First-principles data

PBEsol+D3(BJ) run on Ba2MgSe2I2 (space group I4/mmm), on the lattice of Ba2MgS2I2 finished: calculated electronic band gap = 1.5 eV
GGA-PBEsol run on Au2SiS3 (space group Cmc21) finished: harmonic mean of the directional hole effective masses = 0.679 m₀, G_VRH = 8.73 GPa, Young's modulus (Voigt–Reuss–Hill average) = 22.01 GPa, Poisson's ratio from the Hill-averaged bulk and shear moduli = 0.261, polycrystalline longitudinal elastic wave velocity v_l = 2.087 km s⁻¹
GGA-PBEsol run on Ru3PtCu2Al6 (space group I4mm) finished: density of states N(E) averaged over approximately E_F ± 0.4 eV = 0.319 states/eV per atom, max. Γ phonon freq. (computed cell) = 402.0 cm-1
r²SCAN+rVV10 run on Ni5 Ta1 (space group Cmmm) finished: formation energy from the elements = -0.2 eV atom⁻¹
HSE12s+SOC run on As2 Ba1 Be1 Sr1 (space group Cmc21) finished: calculated E_g (direct) = 0.876 eV
LDA run on WMo2S5Te (space group Cm) finished: formation energy from the elements = -1.0 eV atom⁻¹
HSE run on Ga1 Na1 Se2 (space group I-42d) finished: electron band mass = 0.23 m₀
r²SCAN run on ordered Ge0.25Si0.75 (space group R3m), +1.6% equibiaxial strain in (0001) finished: strain energy = 6.992 meV/atom, average in-plane stress (σ_xx + σ_yy)/2 (tensile > 0) = 3.355 GPa
rVV10 run on As2 Bi4 Se3 (space group P-3m1), -3% [1-100] uniaxial strain, lateral dimensions fixed (remark: without LO-TO splitting) finished: highest Γ-point phonon frequency = 170 cm-1
r²SCAN run on Hf1 O4 V2 (space group Imma) (remark: without LO-TO splitting) finished: highest Γ-point phonon frequency = 690 cm-1
r²SCAN run on Bi2 Sr3 (space group R-3) finished: formation energy from the elements = -1.1 eV atom⁻¹
PET-OMAD-S (machine-learned potential) run on Au1 Pd2 Sr1 (space group R-3m) finished: bulk modulus B = 59 GPa
spline MEAM (force field) run on W (space group Pm-3n) finished: lowest ω_opt(Γ) (< 0 if imaginary) = 81.66 cm-1
optB86b-vdW run on Li1 Na2 S4 Sb1 (space group P-42m) finished: elastic stiffness constant C11 = 21.04 GPa, elastic stiffness constant C12 = 2.72 GPa, elastic stiffness constant C13 = 2.44 GPa, elastic stiffness constant C33 = 20.09 GPa, elastic stiffness constant C44 = 0.21 GPa
HSE06+D3(BJ) run on S6 Sn1 Ta1 Zr1 (space group P3m1) finished: density of states N(E) averaged over approximately E_F ± 0.2 eV = 0.223 states/eV per atom
GGA-PBEsol run on Au1 Pd1 Zn1 (space group I4mm) (remark: without LO-TO splitting) finished: highest Γ-point phonon frequency = 204 cm-1